Computed values

B2 CoAl [Pm-3m], (110) surface, 16.1 Å film by PBEsol (remark: doubtful: it includes the strain energy of another functional's geometry) -> surface energy 2.40 J/m²
ilmenite-type LiNbO₃ [R3̄], (0001) facet, 13.9 Å thin film by MACE-MPA-0 (machine-learned potential) -> surface energy 0.36 J/m²
K₄ZnCSe [R3m], (112̄0) facet, 13.8 Å thin film by PBE -> surface energy 0.25 J/m²
W2GeSi3 [Amm2], (010) surface, 6.9 Å film by PET-OMAD-S (machine-learned potential) -> surface energy 2.12 J/m²
Ru [Fm3̄m], (111) facet, 13.2 Å thin film by MACE-MPA-0 (machine-learned potential) -> surface energy 2.31 J/m²
AuGa [Pnma], (001) facet, 9.5 Å thin film by PBEsol -> surface energy 1.11 J/m²
ordered Ga₀.₈Al₀.₂As [I4̄], (100) facet, 13.5 Å thin film by PBEsol -> surface energy 1.07 J/m²
ordered In₀.₄Ga₀.₂Al₀.₄Sb [Imm2], (100) facet, 9.1 Å thin film by PBE -> surface energy 0.43 J/m²
ZnSnO₃ [C2/m], (001) facet, 5.9 Å thin film by rigid-ion Morse (force field) -> surface energy 1.07 J/m²
c-Na₃SbS₄, (001) facet, 14.2 Å thin film by LDA (remark: doubtful: it includes the strain energy of another functional's geometry) -> surface energy 0.41 J/m²
CoCuAl₃ [P3m1], (112̄0) facet, 6.1 Å thin film by PBEsol -> surface energy 1.78 J/m²
TaTiSi₂ [Pmc2₁], (010) facet, 14.9 Å thin film by PET-OMat-S (machine-learned potential) -> surface energy 2.45 J/m²
rock-salt TiN, (001) facet, 8.4 Å thin film by LDA -> surface energy 1.75 J/m²
TiTa₂ [P3̄m1], (0001) facet, 5.7 Å thin film by vdW-DF2 (remark: doubtful: it includes the strain energy of another functional's geometry) -> surface energy 2.39 J/m²
L12 MnPt3 [Pm-3m], (111) surface, 15.6 Å film by PBEsol -> surface energy 2.01 J/m²
La₄BiSb [I4mm], (100) facet, 7.0 Å thin film by PBE -> surface energy 0.77 J/m²
Zn2STe [P3m1], (11-20) surface, 6.1 Å film by PBEsol -> surface energy 0.29 J/m²
NaTaN2 [R-3m], (11-20) surface, 9.3 Å film by r²SCAN -> surface energy 1.57 J/m²
AgCuS [Cmcm], (010) facet, 10.3 Å thin film by PBE -> surface energy 0.27 J/m²
B27 TiSi, (100) facet, 16.3 Å thin film by PBEsol (remark: doubtful: it includes the strain energy of another functional's geometry) -> surface energy 2.56 J/m²
BeZnO2 [I-42d], (110) surface, 7.5 Å film by PBEsol -> surface energy 1.25 J/m²
InTaS₂Se₂ [P2₁/c], (001) facet, 9.5 Å thin film by PBEsol -> surface energy 0.13 J/m²
Ga₃AlN₃P [Cm], (010) facet, 8.3 Å thin film by PBEsol -> surface energy 0.89 J/m²
Sr₂TiSnO₆ [I4/m], (100) facet, 11.3 Å thin film by SevenNet-l3i5 (machine-learned potential) -> surface energy 0.98 J/m²
B2 ScRh [Pm3̄m], (110) facet, 11.3 Å thin film by LDA (remark: doubtful: it includes the strain energy of another functional's geometry) -> surface energy 1.89 J/m²
Ta3CN2 [Amm2], (010) surface, 13.8 Å film by PBE -> surface energy 3.03 J/m²
NiO [Fm3̄m], (110) facet, 8.7 Å thin film by rigid-ion Morse (force field) -> surface energy 2.07 J/m²
GaAl [C2/m], (100) surface, 14.2 Å film by r²SCAN (remark: doubtful: it includes the strain energy of another functional's geometry) -> surface energy 0.62 J/m²
CrMnTe₂ [P4/mmm], (110) facet, 8.6 Å thin film by PET-OMat-S (machine-learned potential) -> surface energy 0.29 J/m²
IrPt [Pmmn], (010) facet, 11.6 Å thin film by PBEsol -> surface energy 2.82 J/m²
CuBiOTe [P4/nmm], (100) surface, 6.0 Å film by PBE+D3(BJ) (remark: doubtful: it includes the strain energy of another functional's geometry) -> surface energy 0.74 J/m²
ordered Ge₀.₅Si₀.₅O₂ [P2₁/c], (001) facet, 4.7 Å thin film by PBE (remark: doubtful) -> surface energy 0.74 J/m²